First-principles data

GaAlNAs in P-6m2 / SevenNet-0 (machine-learned potential) (remark: doubtful: it relaxed to a cell whose proportions differ from the given one's by over 8%) / elastic stiffness coefficient c$_{11}$: 104.3 GPa / elastic stiffness coefficient c$_{12}$: 216.0 GPa / elastic stiffness coefficient c$_{13}$: 36.57 GPa / elastic stiffness coefficient c$_{33}$: 44.32 GPa / elastic stiffness coefficient c$_{44}$: 23.98 GPa
MoWN$_{2}$ in P$\bar{3}$m1 / MACE-MPA-0 (machine-learned potential) (remark: without LO-TO splitting) / maximum zone-center phonon frequency (no LO-TO splitting): 633 cm^-1
W$_{3}$VCN$_{3}$ in P3m1 / GGA-PBE / density of states within about 0.2 eV of the Fermi energy: 0.451 states/eV per atom
tantalum diarsenide (TaAs$_{2}$) in C2/m / MACE-MPA-0 (machine-learned potential) / volume per atom: 18 Å3/atom
AlBa$_{3}$As$_{3}$ in Cmce / GGA-PBE / computed energy gap: 0.6 eV
TaCrN$_{2}$ in P4/mmm, ferromagnetic (100) planes stacked antiferromagnetically / GGA-PBE / net magnetic moment μ: 0.0 μB per atom
rocksalt vanadium nitride / DFT-LDA / density of states within about 0.2 eV of the Fermi energy: 0.779 states/eV per atom
SnKCsCl$_{6}$ in F$\bar{4}$3m, -2.4% uniaxial strain parallel to [001] / rev-vdW-DF2 / electron band mass: 0.46 mₑ